Simulation summary

According to DFT (r2SCAN), ScMgInGa [Pmmm] (remark: metallic, and in good metals electrons carry most of the heat) has an electronic thermal conductivity by Wiedemann Franz at 300 K of 78 W/(m K), a bulk over shear modulus of 1.32, a longitudinal sound speed of 5.10 km/s, a transverse sound speed of 3.13 km/s, a mean sound speed of 3.46 km/s, a Debye temperature of 380 K and a minimum lattice thermal conductivity of 0.86 W/(m K). According to DFT (r2SCAN), Cu3Se2 [R32] (remark: metallic, and in good metals electrons carry most of the heat) has an electronic thermal conductivity by Wiedemann Franz at 300 K of 6.9 W/(m K), a bulk over shear modulus of 3.74, a longitudinal sound speed of 3.83 km/s, a transverse sound speed of 1.70 km/s, a mean sound speed of 1.92 km/s, a Debye temperature of 223 K and a minimum lattice thermal conductivity of 0.61 W/(m K). At the DFT (r2SCAN) level, MgRu2Al3 [P4/mmm] (remark: metallic, and in good metals electrons carry most of the heat) shows an electronic thermal conductivity by Wiedemann Franz at 300 K of 88 W/(m K), a bulk over shear modulus of 1.39, a longitudinal sound speed of 6.63 km/s, a transverse sound speed of 4.01 km/s, a mean sound speed of 4.44 km/s, a Debye temperature of 539 K and a minimum lattice thermal conductivity of 1.4 W/(m K). At the DFT (r2SCAN) level, HfZrCTe [P63mc] (remark: metallic, and in good metals electrons carry most of the heat) shows an electronic thermal conductivity by Wiedemann Franz at 300 K of 43 W/(m K), a bulk over shear modulus of 1.45, a longitudinal sound speed of 5.43 km/s, a transverse sound speed of 3.25 km/s, a mean sound speed of 3.60 km/s, a Debye temperature of 409 K and a minimum lattice thermal conductivity of 0.97 W/(m K). According to DFT (r2SCAN), CaPt2B2C [I4/mmm] (remark: metallic, and in good metals electrons carry most of the heat) has an electronic thermal conductivity by Wiedemann Franz at 300 K of 44 W/(m K), a bulk over shear modulus of 2.54, a longitudinal sound speed of 5.41 km/s, a transverse sound speed of 2.75 km/s, a mean sound speed of 3.08 km/s, a Debye temperature of 390 K and a minimum lattice thermal conductivity of 1.1 W/(m K). According to DFT (r2SCAN), Pd2PtIn [P4/mmm] (remark: metallic, and in good metals electrons carry most of the heat) has an electronic thermal conductivity by Wiedemann Franz at 300 K of 63 W/(m K), a bulk over shear modulus of 3.47, a longitudinal sound speed of 4.29 km/s, a transverse sound speed of 1.96 km/s, a mean sound speed of 2.20 km/s, a Debye temperature of 260 K and a minimum lattice thermal conductivity of 0.72 W/(m K). According to DFT (r2SCAN), TaPd6Sb [P4/mmm] (remark: metallic, and in good metals electrons carry most of the heat) has an electronic thermal conductivity by Wiedemann Franz at 300 K of 21 W/(m K), a bulk over shear modulus of 3.14, a longitudinal sound speed of 4.54 km/s, a transverse sound speed of 2.15 km/s, a mean sound speed of 2.42 km/s, a Debye temperature of 287 K and a minimum lattice thermal conductivity of 0.78 W/(m K). According to DFT (r2SCAN), ZrNbGaC [P-6m2] (remark: metallic, and in good metals electrons carry most of the heat) has an electronic thermal conductivity by Wiedemann Franz at 300 K of 14 W/(m K), a bulk over shear modulus of 1.65, a longitudinal sound speed of 6.46 km/s, a transverse sound speed of 3.74 km/s, a mean sound speed of 4.15 km/s, a Debye temperature of 495 K and a minimum lattice thermal conductivity of 1.2 W/(m K).